DFT results

[HSE06-D3(BJ)//r2SCAN+rVV10] bare Ge(111), with adatoms and rest atoms (2×2), etch step CH3Cl(g) → CH3 (on 1 Ge) + Cl (on 1 Ge) (CH3Cl breaking its C-Cl bond), simulation cell of 1.66 nm² (remark: its k-points omit Γ, so the gap may be too wide): theoretical energy gap Eg of the thin slab with its surface states prior to the reaction = 0.86 eV, highest occupied orbital energy of the initial slab on the absolute vacuum scale = -4.87 eV, lowest unoccupied level of the slab relative to the vacuum level before reaction = -4.01 eV, theoretical thin-slab band gap including surface states at the transition state = 0.84 eV, theoretical bandgap of the thin slab with surface states in the adsorbed-product configuration = 0.80 eV
[HSE06-D3(BJ)//r2SCAN+rVV10] hydroxylated α-cristobalite SiO2(101) (single silanols, 4.9 OH/nm²), reaction OH* + phenol → OPh* + H2O (surface group's replacement), in-plane supercell area of 1.63 nm²: theoretical initial band gap Eg of the thin slab with its surface states = 7.75 eV, top of the slab's occupied states referenced to vacuum before the step = -9.19 eV, slab LUMO energy relative to vacuum before the reaction step = -1.44 eV, theoretical band gap of the thin slab at the transition state (surface states included) = 5.31 eV, theoretical band gap of the thin slab after the reaction step (surface states included, any gas-phase product removed) = 5.52 eV, E_HOMO − E_vac of the slab after the reaction step with any gaseous product removed = -6.71 eV
[HSE06-D3(BJ)//r2SCAN+rVV10] clean m-HfO2(-111), reaction H2 → H* + H* (dissociative adsorption), in-plane supercell area of 1.31 nm²: theoretical initial band gap Eg of the thin slab with its surface states = 5.62 eV, top of the slab's occupied states referenced to vacuum before the step = -7.55 eV, slab LUMO energy relative to vacuum before the reaction step = -1.94 eV, theoretical band gap of the thin slab at the transition state (surface states included) = 5.15 eV, theoretical post-reaction bandgap of the thin slab with surface states included and the products still adsorbed = 4.48 eV
[r2SCAN+rVV10] (0001) surface of β-Si3N4 covered with NH2 (6.0 nm⁻²) and NH (6.0 nm⁻²), reaction Al-N-H* + SiH2I2 → Al-N-SiH2I* + HI (next cycle's ligand exchange; following N-H* + AlMe3 → N-AlMe2* + CH4 and then N-AlMe2* + NH3 → N-AlMe(NH2)* + CH4 and then N-AlMe(NH2)* + NH3 → N-Al(NH2)2* + CH4; the grafted Al is bonded to one N and two NH2 of the surface), in-plane supercell area of 1.50 nm² (remark: the saddle covers only a later part of the step): theoretical band gap of the thin slab at the transition state (surface states included) = 3.35 eV